Ti2TaFe in I4/mmm by DFT-PBEsol -> cell volume per atom 14.8 Å³/atom
Ga4Fe4C in I4/mmm by DFT-PBEsol -> net magnetization 0.35 Bohr magnetons per atom
BaTiO3 in Amm2, +1.5% shear strain between [010] and [100] by DFT (r2SCAN) -> ΔE vs. the undeformed cell 1.133 meV atom⁻¹, shear stress component 1.857 GPa
C23H11F5Se2S2 in P-1 by PBEsol+D3 -> formation energy per atom -0.09 eV/atom